SiI/PtSi(011), Si-terminated, axes b < a < c by r²SCAN+rVV10//rev-vdW-DF2 (remark: the same calculation in rev-vdW-DF2 missed its lab check; some starts fell apart, so it may be short-lived) => ΔE_f (vs. SiH₄(g), HI(g), H₂(g)) -1.29 eV
α-cristobalite SiO₂(101) with single silanols (one OH per surface Si) at 4.9 per nm², reaction O-HfCl3* + MeOH → O-HfCl2(OMe)* + HCl (co-reactant's ligand exchange; following O-H* + HfCl4 → O-HfCl3* + HCl; the grafted Hf is bonded to one O and one OH of the surface), 1.63 nm² supercell by HSE06-D3(BJ)//r²SCAN+rVV10 (remark: not checked against measurements) => precursor-state adsorption energy before reaction (negative = bound) -1.10 eV, energy of the separated products relative to the separated reactants 0.21 eV, reaction energy ΔE, separated reactants → separated products, at the most favorable site found 0.09 eV, product-complex energy relative to the separated reactants (products adsorbed, not yet desorbed) -0.15 eV, energy needed to release the adsorbed product into the gas phase 0.36 eV
InGaZnO₄ (amorphous), Ga atom (bonded to 4 O; 3.52 Å from the defect) at an O vacancy holding two H (charge 0; as one H on metal and a hydroxyl; the missing O was bonded to 3 In; nearest metals In at 2.0 Å, In at 2.1 Å, In at 2.3 Å, Zn at 3.0 Å and Zn at 3.2 Å) by r2SCAN meta-GGA (remark: not checked against measurements; a learned potential made the glass; it may ionize in a larger cell; includes a lasting rearrangement of the glass; with the core hole its sign may differ) => Ga 1s BE shift (initial state only) vs. mean Ga BE of the defect-free film 0.23 eV, initial-state chemical shift of the Ga 1s XPS binding energy from the same atom's defect-free value 0.19 eV
H/Si(001)-(2×1), H-covered everywhere but the reaction site, reaction SiCl3* + H* → SiCl2* + HCl(g) (elimination from an adsorbed fragment; the group's Cl leaves with the other site's H, and its Si atom bonds to that site) at neighbouring atoms of two dimers in one row (Ge-SiCl3 and Ge-H), 2.36 nm² supercell by r²SCAN+rVV10 (remark: not checked against measurements) => ΔE‡ 2.87 eV, reverse activation barrier measured from the adsorbed final state 1.18 eV
insertion channel of the gas-phase SiF₂ + WCl₅ reaction leading to W(SiClF₂)Cl₄ by ωB97X-D3(BJ) => entropy of reaction at 298 K and 1 bar -166.8 J/(mol K), zero-point energy correction to the reaction enthalpy 8.3 kJ/mol
clean (010) face of orthorhombic NiSi (Pnma, shortest axis b), surface Ni atom (bonded to 4 Si, and to S of the adsorbate; 0.2 Å above the adsorbate-free surface's top heavy atom) beside reacted SF6 (split into F3S (on Ni) and 3 × F (on Si)), adsorbed at an areal density of 0.89/nm² by r²SCAN ΔSCF on r²SCAN+rVV10 geometries (remark: its lab check passed, but had no case like this; the thin slab distorts; the surface is metastable, as it has a lower form; other products may be lower) => binding energy offset of the nickel 2p3/2 photoemission peak from the substrate's own peak 0.41 eV, initial-state contribution to the Ni 2p3/2 core-level shift relative to the substrate peak 0.38 eV, Ni 2p3/2 final-state shift vs. the substrate line 0.03 eV
S atom adsorbed on pristine Ge(100) in the p(2×2) buckled-dimer reconstruction, areal density of adsorbates: 0.78 nm⁻² by ωB97M-V//r²SCAN+rVV10 (remark: the same calculation in r2SCAN+rVV10 missed its lab check) => binding energy to the surface (negative if bound) -3.91 eV
gas-phase reaction BH2N(C(CH3)(NCH3))(CH3) → BHN(C(CH3)(NCH3))(CH3) + H by rev-vdW-DF2//PBE0-D3(BJ) (remark: not checked against measurements) => enthalpy of reaction at 298 K 356.0 kJ/mol